Calculated properties

Ge-I, Sn_Ge–B_Ge, exp. lattice, q = -1, C3v by RPBE → mean distance from B to 3 Ge neighbours (for the defect's B, 64-site cell, one k-point) 2.112 Å